Computed values

compound, space group, system, theory, result
AgCu3In(001), P-1, 6.1 Å film, DFT-HSE06, work function 4.0 eV
Zr9Si15GeC23, P31m, -, PBE0-1/3, computed widest gap near the Fermi level 2.097 eV; computed gap between filled and empty levels 2.097 eV